Pnnm CuSe2(010) on Pnma MoO3(100)
functional: r²SCAN+rVV10 with HSE06 band edges
remark: this method failed a lab check: a barrier's change between two metals on one substrate
electron barrier: 0.286 eV
hole barrier: 2.92 eV

full-Heusler Co₂FeAl(100)/cubic CaS(100)
functional: r²SCAN+rVV10 with HSE06 band edges
remark: this method failed a lab check: a barrier's change between two metals on one substrate
electron barrier: 0.629 eV
hole barrier: 2.77 eV

P21/m HfTe3(001) on Fm-3m HgF2(100)
functional: r²SCAN+rVV10 with HSE06 band edges
remark: this method failed a lab check: a barrier's change between two metals on one substrate
electron barrier: 0.154 eV
hole barrier: 2.33 eV

IrGe on CdSe(10-10)
functional: r²SCAN with HSE06 band edges
remark: this method failed a lab check: a barrier's change between two contacts on one III–V crystal; this method failed a lab check: a barrier's change between two nitrides or other such compounds on Si or Ge
electron barrier: 0.157 eV
hole barrier: 1.26 eV

face-centered cubic Al(100)/cubic ZnAl₂O₄(100), fit 3
functional: r²SCAN+rVV10 with HSE06 band edges
remark: this method failed a lab check: a barrier's change between two metals on one substrate
electron barrier: 2.03 eV
hole barrier: 4.01 eV

tetragonal TiAl₃(101)/layered LiNbO₂(0001)
functional: r²SCAN+rVV10 with HSE06 band edges
remark: this method failed a lab check: a barrier's change between two metals on one substrate
electron barrier: 2.18 eV
hole barrier: 0.183 eV

tetragonal Pd₄Se(110)/tetragonal SnO₂(101), fit 2
functional: r²SCAN+rVV10 with HSE06 band edges
remark: this method failed a lab check: a barrier's change between two metals on one substrate
electron barrier: 0.172 eV
hole barrier: 2.68 eV

Na/Ge(111) stack
functional: r²SCAN with HSE06 band edges
electron barrier: 0.685 eV
hole barrier: -0.0320 eV

P-3m1 Ta2C(0001) on P63mc GaN(10-10)
functional: r²SCAN+rVV10 with HSE06 band edges
remark: this method failed a lab check: a barrier's change between two metals on one substrate
electron barrier: 1.15 eV
hole barrier: 2.05 eV

cementite-type Cr₃C(001)/monoclinic HfO₂(101̄)
functional: r²SCAN+rVV10 with HSE06 band edges
remark: this method failed a lab check: a barrier's change between two metals on one substrate
electron barrier: 1.62 eV
hole barrier: 4.05 eV

Pnnm CuSe2(010) on R-3c Al2O3(01-12)
functional: r²SCAN+rVV10 with HSE06 band edges
remark: this method failed a lab check: a barrier's change between two metals on one substrate
electron barrier: 5.43 eV
hole barrier: 2.77 eV

face-centered cubic Au(111)/scheelite-type CaWO₄(112)
functional: r²SCAN+rVV10 with HSE06 band edges
remark: this method failed a lab check: a barrier's change between two metals on one substrate
electron barrier: 2.05 eV
hole barrier: 3.53 eV

Ti/AlP(001) stack
functional: r²SCAN with HSE06 band edges
remark: this method failed a lab check: a barrier's change between two contacts on one III–V crystal; this method failed a lab check: a barrier's change between two nitrides or other such compounds on Si or Ge
electron barrier: 0.423 eV
hole barrier: 1.83 eV

rutile-type RuO₂(100)/TiO₂(110) (P4₂/mnm), fit 4
functional: r²SCAN+rVV10 with HSE06 band edges
remark: this method failed a lab check: a barrier's change between two metals on one substrate
electron barrier: 0.667 eV
hole barrier: 2.71 eV

cubic LaPt₂(110)/B3 BeTe(110)
functional: r²SCAN+rVV10 with HSE06 band edges
remark: this method failed a lab check: a barrier's change between two metals on one substrate
electron barrier: 1.65 eV
hole barrier: 0.734 eV

Al/Ge(110) stack
functional: r²SCAN with HSE06 band edges
electron barrier: 0.655 eV
hole barrier: -0.00190 eV
experiment: Al on Ge: Schottky barrier for electrons = 0.48 eV (single crystal, cleaved surface, few samples), Schottky barrier for holes = 0.18 eV (interface Fermi level above valence band maximum)

cubic TiRu(100)/cubic BaZrO₃(100)
functional: r²SCAN+rVV10 with HSE06 band edges
remark: this method failed a lab check: a barrier's change between two metals on one substrate
electron barrier: 1.83 eV
hole barrier: 2.85 eV

face-centered cubic Au(111)/orthorhombic CaNb₂O₄(010)
functional: r²SCAN+rVV10 with HSE06 band edges
remark: this method failed a lab check: a barrier's change between two metals on one substrate
electron barrier: 2.06 eV
hole barrier: 0.0319 eV

TaN(101̄1) (P6̄2m)/tetragonal Ga₂AsP(112) [zincblende (110)]
functional: r²SCAN+rVV10 with HSE06 band edges
remark: this method failed a lab check: a barrier's change between two metals on one substrate
electron barrier: 0.814 eV
hole barrier: 0.945 eV

body-centered cubic Nb(100)/B1 MgO(100)
functional: r²SCAN+rVV10 with HSE06 band edges
remark: this method failed a lab check: a barrier's change between two metals on one substrate
electron barrier: 2.05 eV
hole barrier: 4.64 eV

orthorhombic perovskite SrNbO₃(010)/orthorhombic SrZrO₃(010)
functional: r²SCAN+rVV10 with HSE06 band edges
remark: this method failed a lab check: a barrier's change between two metals on one substrate
electron barrier: 0.665 eV
hole barrier: 4.64 eV

Pnma NiSi(001) on P3121 GeO2(10-10)
functional: r²SCAN+rVV10 with HSE06 band edges
remark: this method failed a lab check: a barrier's change between two metals on one substrate
electron barrier: 1.56 eV
hole barrier: 3.88 eV

rhombohedral MoB₂(101̄4)/cubic ZnSe(110)
functional: r²SCAN+rVV10 with HSE06 band edges
remark: this method failed a lab check: a barrier's change between two metals on one substrate
electron barrier: 0.689 eV
hole barrier: 1.65 eV

Pnma TiB(001) on P-3m1 MgAl2C2(0001)
functional: r²SCAN+rVV10 with HSE06 band edges
remark: this method failed a lab check: a barrier's change between two metals on one substrate
electron barrier: 1.28 eV
hole barrier: 1.25 eV